Calculated properties

Na2ZrO3 (sodium zirconium oxide) (C2/m, no. 12) | r²SCAN | K_0 92 GPa
ordered Zr0.5Ti0.5C (C2/m, no. 12), (101) surface | r²SCAN | surface formation energy 1.68 J/m²
CuZn2AlS4 (I-42m, no. 121), (102) surface | r²SCAN | r2SCAN molecular adsorption energy of H2 -0.09 eV
HfCo3Si2 (C2/m) | r²SCAN | density ρ 9.02 g/cm3 | energy above the convex hull of competing phases 39 meV/atom | E_coh 5.55 eV atom⁻¹ | D(E_F) 0.41 per eV per atom
SrLaMnSbO6 (P21, no. 4) | r2SCAN+U | K_0 142 GPa
HfSe (P-6m2, no. 187) | r2SCAN+rVV10 | calculated energy gap 0.00 eV
CoPd2Pt2 (I4/mmm, no. 139) | r²SCAN | K_0 216 GPa
ErFeRu (Imma, no. 74) | r²SCAN (remark: 4f moments left out) | maximum magnetic moment on an individual atom 2.80 μB | magnetic polarization J 0.63 T | absolute value of the spin polarization at E_F 5 % | magnetic energy difference ΔE = E_other − E_FM (lowest-energy other order) 16 meV per magnetic atom
ordered Sc0.5In0.5N (Pmc21, no. 26) | HSE06 | minimum vertical separation between the two lowest conduction bands near the CBM (HSE06, up to 5 eV) 1.91 eV
Fe3Ni4Ga (I4/mmm, no. 139) | r²SCAN | density ρ 8.58 g/cm3 | energy above the convex hull of competing phases 24 meV/atom | E_coh 4.59 eV atom⁻¹ | D(E_F) 0.50 per eV per atom
K2EuWO4(PO4) (Ibca, no. 73) | r2SCAN, quasi-harmonic to first order | r2SCAN-calculated average linear thermal expansivity at T = 300 K 11.8 10⁻⁶/K | mean linear CTE (300–1000 K, r2SCAN) 13.0 10⁻⁶/K | average Grüneisen parameter at 300 K (r2SCAN) 0.96 | (∂P/∂T)_V at 300 K (r2SCAN) 1.80 MPa/K
Ta2Te3 (C2/m), (20-1) surface | r2SCAN+rVV10 | surface formation energy 0.19 J/m²
Fe4Rh3 (C2/m, no. 12), (010) surface | r²SCAN | work function φ 4.66 eV
Nb48InSi15 (P1) | r²SCAN | cell volume per atom 17.2 Å^3/atom
wadeite-type K2TiSi3O9 | r2SCAN+rVV10 | modulus of rigidity (G) 48 GPa | Young's modulus of elasticity 121 GPa
PtCuZn2 (Pmmn, no. 59), (100) surface | the study of adsorption in HSE06+D4 (starting from r2SCAN's structures) | energy of adsorption of CO from the D4-corrected HSE06 hybrid functional -1.289 eV